Simulation summary

1. trigonal IrTiZn in No. 164: r²SCAN magnetic moment per atom 0.00 μB per atom
2. hexagonal Ni5Sc in No. 191: r²SCAN shear modulus of elasticity 86 GPa, Young's modulus of elasticity 221 GPa
3. tetragonal AlIrMn2 in No. 123: r²SCAN volume per atom 13.8 Å³/atom
4. trigonal In2N4SrZr in No. 156: r²SCAN volume per atom 15.1 Å³/atom
5. HfV2Co in P21/m: r²SCAN D_calc 9.69 g cm⁻³, formation energy with respect to competing phases 54 meV per atom, cohesive energy 5.26 eV per atom, D(EF) 0.85 per eV per atom
6. monoclinic thallium gallium diselenide: r²SCAN D_calc 6.27 g cm⁻³, formation energy with respect to competing phases -85 meV per atom, cohesive energy 3.19 eV per atom; vs observed: density 6.4 g/cm³
7. monoclinic BaF7LaMn in No. 7: r2SCAN+U heat of formation -3.93 eV per atom
8. cubic Ag3Ge5P6 in No. 217: r²SCAN D_calc 5.21 g cm⁻³, formation energy with respect to competing phases -13 meV per atom, cohesive energy 3.50 eV per atom
9. orthorhombic As3MgNi4 in No. 44: r2SCAN+rVV10 volume per atom 14.0 Å³/atom
10. tetragonal CuFeMnRuTi2 in No. 99: r²SCAN (remark: the magnetic order is undecided) magnetic moment per atom 0.00 μB per atom
11. tetragonal CMn3Ta3 in No. 123: r²SCAN maximum atomic magnetic moment μ_max 1.99 μB, μ0M 0.40 T, absolute value of the spin polarization at EF 3 %, energy advantage of parallel spin alignment over the best alternative arrangement 84 meV per magnetic atom
12. rhombohedral GeMgP4Sc2 in No. 166: r2SCAN+rVV10 volume per atom 18.3 Å³/atom